According to HSE06 on r2SCAN+rVV10 geometries, α-PbO2-type TiO2 with 4 Sb for Ti and 1 Ti vacancy in 12 formula units (lowest arrangement found, stress-free) (remark: the same calculation in r2SCAN+rVV10 missed its lab check; the rutile cell can't hold a distortion that may lower it; these methods wrongly put other TiO2 phases below rutile; the α-PbO2-type cell's phonons weren't tested) has an energy difference ΔE relative to the rutile structure of -11.2 meV per formula unit.